Calculated properties

Within optB88-vdW, La$_{2}$Te$_{3}$ (Fddd, No. 70) is found to have a calculated direct band gap of 1.111 eV. Experiment gives La2Te3 (I-43d) a band gap of 1.4 eV.
ordered In$_{0.125}$Ga$_{0.625}$Al$_{0.25}$As (C2, No. 5) (under an applied pressure of 1.5 GPa) was studied in DSH, where its calculated direct band gap equals 1.782 eV.
Within GLLB-SC, orthorhombic perovskite BaTiO$_{3}$ (sheared by +1.8% between the [001] and [010] axes) is found to have a calculated direct band gap of 4.730 eV. Experiment gives unstrained BaTiO3 (tetragonal, P4mm) a smallest direct gap of 3.13 eV (single crystal, 298 K, from k^2 extrapolation, optical absorption edge).
Ga$_{2}$AlN$_{2}$P (Imm2, No. 44) (ε$_{biax}$ = +0.5% in the (010) plane) was studied in B1WC, where its calculated direct band gap equals 1.274 eV and its median of the optical transition energies equals 6.969 eV.